Calculated properties

Mo((CH3)3CN)2(N(CH3)2)2* → Mo((CH3)3CN)2(N(CH3)2)* + N(CH3)2* step on Mo(110) with a preadsorbed CO layer of 4.6 nm⁻², 1.75 nm² cell
functional: harmonic transition-state theory on r2SCAN+rVV10//rev-vdW-DF2
remark: the same calculation in rev-vdW-DF2 missed its lab check on clean surfaces' barriers; any barrier to entering the layer is left out; may be too fast, as any rise to the separated fragments isn't counted
base-10 logarithm of the reaction probability per incident gas molecule at 300 °C, if not blocked by the layer: 0.0

N2H4* dissociation to 2 NH2* on the Ru(0001) surface covered with 5.9 C2H5 per nm², 1.02 nm² cell
functional: harmonic transition-state theory on r2SCAN+rVV10//rev-vdW-DF2
remark: the same calculation in rev-vdW-DF2 missed its lab check on clean surfaces' barriers; any barrier to entering the layer is left out
base-10 logarithm of the reaction probability per incident gas molecule at 300 °C, if not blocked by the layer: -2.1